Calculated properties

Compound & Space group & Theory & Result \\
\hline
orthorhombic Au$_{3}$PdSr$_{4}$ & Pmm2, orthorhombic & MACE-MPA-0 (machine-learned potential) & bulk modulus 36 GPa \\
monoclinic Hg$_{3}$BeTeSe$_{3}$ & Cm, monoclinic & PET-OMat-S+D3(BJ) (machine-learned potential) & volume 27 Å³ per atom \\
rhombohedral CdMgSTe & R3m, rhombohedral & MS1 & mean electron effective mass 0.19 electron masses \\
Cs3SbO4 & Imm2 & HSE & lattice constant a 6.722 Å; lattice constant b 9.207 Å; lattice constant c 7.044 Å; density 4.453 g/cm³; mean distance to the nearest neighbour 2.232 Å \\